First-principles data

compound, system, theory, remark, result
Nb2O5(110)/Ag(111) interface, -, r²SCAN+rVV10, -, spacing 2.25 Å
TiSi2/CdTe(110) Schottky contact, -, DFT (r2SCAN), -, interface energy 1.10 J/m²
"junction between β-Al1.25Ga0.75O3 and β-Ga2O3, pseudomorphic on β-Al0.75Ga1.25O3(001)", -, a dielectric-dependent hybrid + spin-orbit coupling, -, electron barrier from the first layer into the second -1.166 eV; calculated first layer's gap 6.570 eV; calculated second layer's gap 5.210 eV
"substitutional Ge at the Al(001)/Si(001) interface, on the Si site", 1.69×10¹⁴ atoms/cm², hybrid DFT (HSE06), the contact is strongly strained; an idealized interface; the same calculation in r2SCAN failed its lab check, "energy relative to the main interface site (in place of Si, in the interior of Si) 0.18 eV; energy relative to the main interface site (in place of Si, in the third atomic layer of Si) 0.17 eV; energy relative to the main interface site (in place of Si, in the first atomic layer of Si) 0.00 eV"
interstitial H at the Pt(001)/GaAs(001) interface, 1.56×10¹⁴ atoms/cm², DFT (r2SCAN), an idealized interface; this method failed its lab check on Si and Ge, electron barrier 0.58 eV; hole barrier 0.38 eV
NiSi(001) (Pnma)/RbAlF4(001) (P4/mbm) interface, -, r²SCAN+rVV10, -, shortest distance across 3.34 Å; interface dipole 0.77 eV
Li3NbO4(110) (I-43m)/LaInO3(001) (Pnma) heterointerface, -, r²SCAN+rVV10 with HSE06 band edges, -, valence offset (film less substrate) -0.90 eV; conduction offset (film less substrate) 0.24 eV
MgTiO3(0001) (R-3)/KLaS2(0001) (R-3m) interface, -, r²SCAN+rVV10, -, work of separation 0.89 J/m²; shortest distance across 2.46 Å; interface dipole 1.93 eV
CuSe2(010) (Pnnm)/Ba3SiO5(112) (I4/mcm) interface, -, r²SCAN+rVV10, -, shortest distance across 2.90 Å; interface dipole 2.52 eV
CdS(111)A (F-43m)/Fe2O3(0001) (R-3c) interface, -, r²SCAN+rVV10, -, work of separation 1.17 J/m²; shortest distance across 2.29 Å; interface dipole 0.31 eV
Te-doped Ti5Si3(10-11)/Si(001) interface (Te on Si site), 1.69×10¹⁴ atoms/cm², DFT (r2SCAN), a lone dopant may differ; an idealized interface; this method failed its lab check, electron barrier 0.17 eV; hole barrier 0.61 eV
Bi/Ga2AsP(001) Schottky contact, -, r²SCAN with HSE06 band edges, this method failed a lab check: a barrier's change between two contacts on one III–V crystal; this method failed a lab check: a barrier's change between two nitrides or other such compounds on Si or Ge, electron barrier 1.00 eV; hole barrier 0.80 eV
LaSb(100) (Fm-3m) on NbFeSb(110) (F-43m), -, r²SCAN+rVV10 with HSE06 band edges, this method failed a lab check: a barrier's change between two metals on one substrate, electron barrier 0.50 eV; hole barrier 0.76 eV
a-Y0.6Al0.4O1.5 on a ML MoS2 substrate, -, DFT (r2SCAN), a learned potential made the glass; this method failed its lab check, insulator density 4.285 g/cm³; insulator's optical permittivity 3.353
CaTi2O4(001) (Cmcm) on BaSnO3(100) (Pm-3m), -, r²SCAN+rVV10 with HSE06 band edges, this method failed a lab check: a barrier's change between two metals on one substrate, electron barrier -1.23 eV; hole barrier 3.81 eV
NbTe2(20-1) (C2/m)/TaN(11-20) (P-6m2) interface, -, r²SCAN+rVV10, -, work of separation 1.56 J/m²; shortest distance across 2.74 Å; contact potential 0.28 eV